formula; symmetry; system; method; remark; reduction of the lattice thermal conductivity at 300 K [%]; added thermal resistivity at 300 K [m K/kW]
4H-silicon carbide; -; substitutional Cd on the C site, 4H polytype, 1×10²⁰ cm⁻³ neutral defects on hexagonal C sites, 2 unpaired electrons each, orientational average; PBEsol (partly with r2SCAN force constants) + T-matrix and Boltzmann transport; "the same calculation in r2SCAN missed its lab check; leaves out scattering by the defect's spin or reorientation; from a small supercell, whose images affect the defect strongly"; 73; 6.5
α-gallium oxide; -; substitutional Cl on the O site, direction-averaged, q = +1, n_def = 1e20 cm⁻³, carrier-phonon scattering not included; HSE06 (partly with r2SCAN force constants) + T-matrix and Boltzmann transport; "the same calculation in r2SCAN missed its lab check on dopants that give free carriers; the defect's scattering is probably a little low"; 9.3; 7.0
zinc-blende gallium arsenide; -; C interstitial, charge q = 0, 2S = 2, n_def = 1×10²⁰ cm⁻³; PBEsol (partly with r2SCAN force constants) + T-matrix and Boltzmann transport; "the same calculation in r2SCAN missed its lab check; leaves out scattering by the defect's spin or reorientation; from a small supercell, whose images affect the defect strongly"; 42; 20
ZnInGaO4; R3m; V on Zn's site, ordered model, charge +1, 2 unpaired electrons, no free-carrier scattering, 1e20 defects/cm³, averaged over directions; HSE06 (partly with r2SCAN force constants) + T-matrix and Boltzmann transport; "the same calculation in r2SCAN missed its lab check on dopants that give free carriers; the defect's scattering is probably a little low; leaves out scattering by the defect's spin or reorientation; the real, disordered material conducts heat much less well; probably a little high, from the phonon mesh"; 4.8; 2.0
wurtzite ZnO; P63mc; interstitial Fe, charge +3, 5 unpaired electrons, no free-carrier scattering, 1e20 defects/cm³, averaged over directions; r2SCAN + T-matrix and Boltzmann transport; "this method missed its lab check on dopants that give free carriers; the defect's scattering is probably a little low; leaves out scattering by the defect's spin or reorientation"; 58; 29